Calculated properties

We ran perturbation theory (r²SCAN) on Bi2OS2 (P4/nmm) (temperature: 900, bands: hse06, carriers: holes, doping: 19) and found that its electronic permittivity, as AMSET was given it is 13.5.
We ran r²SCAN on Sr6ScGa(BO3)6 (R-3) and found that its calculated band gap is 5.35 eV.
We ran HSE06+D3 on K4CdAs2 (R-3m) and found that its calculated least direct gap is 1.48 eV, its density is 2.76 g/cm³ and its energy above competing phases is 19 meV/atom.
We ran r²SCAN on Ga3AlN4 (Pm) and found that its volume is 11.2 Å³ per atom.
When the (001) facet of CuHg2AlSe4 (I-42m) is calculated with r²SCAN+rVV10, the ionization potential is 5.13 eV.
We ran r²SCAN on Fe2TiO5 (C2/c) and found that its formation energy is -2.27 eV per atom. Measurements on Fe2TiO5 (pseudobrookite, Cmcm) find a formation enthalpy of -1753.5 kJ/mol (298 K).
We ran r²SCAN on MgTeO4 (P2/c) and found that its lattice thermal conductivity along a at 300 K by the Boltzmann equation in r2SCAN is 11.55 W/(m K), its lattice thermal conductivity along b at 300 K by the Boltzmann equation in r2SCAN is 10.29 W/(m K), its lattice thermal conductivity along c at 300 K by the Boltzmann equation in r2SCAN is 15.69 W/(m K), its free path beyond which half of the heat is carried at 300 K by the Boltzmann equation in r2SCAN is 58.8 nm, its mean lattice thermal conductivity with one isotope of each element at 300 K by the Boltzmann equation in r2SCAN is 12.89 W/(m K) and its share of the heat-carrying phonons' scattering that is by four-phonon collisions at 300 K by the Boltzmann equation in r2SCAN is 2.9 %.
We ran r²SCAN on the (110) facet of Li4FeSbTe2O12 (P1) (remark: may be polar) and found that its surface energy is 1.20 J/m².
We ran r²SCAN on Sr4V4O11 (Cmmm) and found that its shear modulus is 91 GPa and its Young's modulus is 229 GPa.
We ran HSE on CuMgInTe3 (Cm) and found that its formation energy is -0.61 eV per atom.
We ran r²SCAN on the (100) facet of AgZn2InTe4 (I-4) and found that its surface energy is 0.54 J/m².
When GeTeSe (P2_1/m) is calculated with Boltzmann equation in r²SCAN+rVV10 (remark: without scattering by electrons), the ratio of the best direction's lattice thermal conductivity to the worst's at 300 K by the Boltzmann equation in r2SCAN is 4.57, the lattice thermal conductivity in r2SCAN with dispersion forces at 300 K in the worst direction is 0.638 W/(m K) and the mean lattice thermal conductivity at 300 K by the Boltzmann equation in r2SCAN is 1.55 W/(m K).